Computed values

Calculations on the Σ5 (210)[001] symmetrical tilt grain boundary of CsCl-type RuAl with interstitial oxygen (0.84 solute atoms per nm²) with PBEsol (remark: not checked against measurements) yield a segregation energy at the most favourable site relative to the corresponding bulk RuAl site, negative if bound of -0.86 eV.